Simulation summary

CoAl₃O₆ [R3̄] by r²SCAN+U => net moment 0.00 μB/atom